Calculated properties

α-quartz silica (P3221), Zr substitutional on Si next to an O vacancy defect, charge -1, spin 1/2, about C1 symmetry, nucleus: O with 1 Si at 1.58 Å and 1 Zr at 2.01 Å, 2.01 Å from the atom with the most spin | r2SCAN on HSE06 geometries | ¹⁷O quadrupolar coupling constant CQ: -2.20 MHz | spin density integrated over the atom's Voronoi cell: 0.049 electrons